First-principles data

1. HfTiZnN in P63mc, hexagonal, (20-21) surface: r²SCAN E_surf 1.82 J m⁻²
2. Ta4BTe8 in Pbam, orthorhombic, (110) surface: r²SCAN+rVV10 E_surf 0.37 J m⁻²
3. CsKTiO3 in C2/c, (001) surface: r²SCAN E_surf 0.40 J m⁻²
4. ZnInAsTe in R3m, rhombohedral, (01-18) surface: r²SCAN+rVV10 E_surf 0.58 J m⁻²
5. Zr2Ni in I4/mmm, (110) surface: r²SCAN E_surf 1.72 J m⁻²
6. As16S17 in P1, triclinic, (01-2) surface: r²SCAN+rVV10 E_surf 0.15 J m⁻²
7. Pd5TlP in P4/mmm, tetragonal, (111) surface: r²SCAN E_surf 1.33 J m⁻²
8. Cu2FeGeSe4 in I-42m, (112) surface: r²SCAN (remark: may be polar) E_surf 0.45 J m⁻²
9. Sc6ZnTe2 in P-62m, hexagonal, (11-20) surface: r²SCAN E_surf 1.05 J m⁻²
10. langasite-type La3Ga5SnO14, (11-21) surface: r²SCAN E_surf 1.11 J m⁻²
11. ordered MgSn0.5Ge0.5N2 in Pc, monoclinic, (110) surface: r²SCAN (remark: may be polar) E_surf 1.93 J m⁻²
12. Th3Ni3Sn4 in I-43d, cubic, (110) surface, without spin polarization: r²SCAN E_surf 1.21 J m⁻²
13. Cd2TeO5 in C2/c, monoclinic, (110) surface: r²SCAN E_surf 0.93 J m⁻²
14. BiSc6Se5 in C2/m, (131) surface: r²SCAN E_surf 0.48 J m⁻²
15. BaMg2P2 in P-3m1, (20-21) surface: r²SCAN+rVV10 E_surf 0.80 J m⁻²
16. Sr4Nb3O10 in I4/mmm, (001) surface: r²SCAN E_surf 0.82 J m⁻²
17. alpha-aluminum oxide, (0001) surface: r²SCAN+rVV10 E_surf 2.12 J m⁻² [measured: Al2O3 (R-3c): mean surface energy 1 J/m² (from equilibrium with liquid nickel, sessile drop)]
18. Y6Te2S in P21/c, monoclinic, (100) surface: r²SCAN E_surf 0.89 J m⁻²
19. ordered GaSb0.25P0.75 in Amm2, orthorhombic, (010) surface: r²SCAN+rVV10 E_surf 0.97 J m⁻²
20. Co(SCN)2 (cobalt(II) thiocyanate) in C2/m, monoclinic, (110) surface: r²SCAN E_surf 0.11 J m⁻²
21. double perovskite LiLa2RuO6, (11-3) surface: r²SCAN E_surf 1.16 J m⁻²
22. LaBiO3 in R3c, rhombohedral, (01-12) surface: r²SCAN (remark: may be polar) E_surf 0.72 J m⁻²
23. PbY2Si2Se8 in Cc, monoclinic, (010) surface: r²SCAN+rVV10 E_surf 0.37 J m⁻²
24. VW3 in Immm, orthorhombic, (110) surface: r²SCAN E_surf 3.71 J m⁻²